Q: What does r²SCAN give for MgInSn2 (Cmcm)?
A: The volume-normalised absorption cross-section of a small spherical particle in water over 400–700 nm is 6.9 μm²/μm³ and the volume-normalised absorption cross-section of a small spherical particle in water over 700–1350 nm is 2.6 μm²/μm³.

Task: estimate the r2SCAN+rVV10 result for La4RhPSe2 (P2/m).
Answer: volume-normalised absorption cross-section of a small spherical particle in water over 400–700 nm 12 μm²/μm³ and volume-normalised absorption cross-section of a small spherical particle in water over 700–1350 nm 8.7 μm²/μm³

Task: estimate the r²SCAN result for Ca3Ag4In (P4/mmm, tetragonal).
Answer: volume-normalised absorption cross-section of a small spherical particle in water over 400–700 nm 36 μm²/μm³ and volume-normalised absorption cross-section of a small spherical particle in water over 700–1350 nm 3.6 μm²/μm³

Q: What does r2SCAN+rVV10 give for ThAsTe (P4/nmm, tetragonal)?
A: The volume-normalised absorption cross-section of a small spherical particle in water over 400–700 nm is 8.2 μm²/μm³ and the volume-normalised absorption cross-section of a small spherical particle in water over 700–1350 nm is 12 μm²/μm³.

Task: estimate the r²SCAN result for YPdAuZn (R3m, rhombohedral).
Answer: volume-normalised absorption cross-section of a small spherical particle in water over 400–700 nm 28 μm²/μm³ and volume-normalised absorption cross-section of a small spherical particle in water over 700–1350 nm 4.2 μm²/μm³

Q: What does r²SCAN give for MgPdGa (Pnma, orthorhombic)?
A: The volume-normalised absorption cross-section of a small spherical particle in water over 400–700 nm is 23 μm²/μm³ and the volume-normalised absorption cross-section of a small spherical particle in water over 700–1350 nm is 3.8 μm²/μm³.

Q: What does r²SCAN give for Ca2Pd3GaGe4 (P-4m2)?
A: The volume-normalised absorption cross-section of a small spherical particle in water over 400–700 nm is 23 μm²/μm³ and the volume-normalised absorption cross-section of a small spherical particle in water over 700–1350 nm is 6.3 μm²/μm³.

Task: estimate the r2SCAN+rVV10 result for YbAuBi (P63mc).
Answer: volume-normalised absorption cross-section of a small spherical particle in water over 400–700 nm 8.8 μm²/μm³ and volume-normalised absorption cross-section of a small spherical particle in water over 700–1350 nm 4.6 μm²/μm³

Task: estimate the r²SCAN result for TiW (I4/mmm, tetragonal).
Answer: volume-normalised absorption cross-section of a small spherical particle in water over 400–700 nm 14 μm²/μm³ and volume-normalised absorption cross-section of a small spherical particle in water over 700–1350 nm 4.6 μm²/μm³

Task: estimate the r²SCAN result for IrPdGe2 (Pmn2_1, orthorhombic).
Answer: volume-normalised absorption cross-section of a small spherical particle in water over 400–700 nm 10 μm²/μm³ and volume-normalised absorption cross-section of a small spherical particle in water over 700–1350 nm 3.5 μm²/μm³

Q: What does r²SCAN give for Mn3Co8Si5 (Pm-3m, cubic)?
A: The volume-normalised absorption cross-section of a small spherical particle in water over 400–700 nm is 8.5 μm²/μm³ and the volume-normalised absorption cross-section of a small spherical particle in water over 700–1350 nm is 9.0 μm²/μm³.

Q: What does r²SCAN give for Y2MgNi2 (Immm, orthorhombic)?
A: The volume-normalised absorption cross-section of a small spherical particle in water over 400–700 nm is 19 μm²/μm³ and the volume-normalised absorption cross-section of a small spherical particle in water over 700–1350 nm is 6.2 μm²/μm³.